Computed values

r2SCAN+rVV10 run on C3H4N4Na2O7 (space group C2/c, No. 15) finished: pressure derivative of the band gap = -40.5 meV/GPa, computed band-gap deformation potential dE_g/d ln V = 1.13 eV, computed V(∂Eg^dir/∂V) = 1.09 eV, incompressibility K = 27.9 GPa